[PBE0-D3(BJ)/SMD//B3LYP-D4] Si(NH2)2F-NHSiH3 + H3PO4 reaction in water (Si–N bond breaking, silicon nitride cluster model), 6 extra explicit H2O, [etchant] = 1 M, associative pathway (remark: this method missed its lab check): ΔG(INT3, adduct) vs. separated reactants at 25 °C = -51.8 kJ/mol, ΔG_TS4 relative to the sum of the isolated reactants (H transfer, T = 25 °C) = -59.1 kJ/mol, Gibbs free energy of the fourth intermediate (adduct) relative to the separated reactants at 25 °C = -71.8 kJ/mol, G(fifth intermediate, adduct) − G(separated reactants) at 25 °C = -104.2 kJ/mol, TS6 Gibbs energy vs. free reactants (Si-N bond rupture, 25 °C) = -71.5 kJ/mol, Gibbs energy ΔG of the post-reactive complex relative to the reactants at infinite separation (25 °C) = -95.8 kJ/mol
[r2SCAN meta-GGA] amorphous ternary oxide containing gallium and zinc in a mole ratio of 2 to 1, Zn atom (with a share of the trapped electrons; neighbours O at 1.93, 2.02 and 2.13 Å; nearest metal Ga at 2.35 Å; 3.72 Å from the defect) at interstitial H (charge -1; as a hydroxyl; nearest metals Ga at 2.4 Å, Zn at 2.4 Å, Ga at 2.7 Å, Ga at 2.9 Å and Ga at 2.9 Å) (remark: a learned potential made the glass; metals trap two of the electrons, and in HSE06 such forms are almost never as stable as charge +1; includes a lasting rearrangement of the glass): increase in s-electron count within the atomic sphere relative to the same atom without the defect = 0.07